Calculated properties

Mg12As6BiP in R-3m, no. 166 by PET-OMAD-S (machine-learned potential) (remark: doubtful: the cell and its end members may not have kept one structure) → mixing energy relative to Mg6As3P and Mg6As3Bi in the R-3m structure 12.02 meV atom⁻¹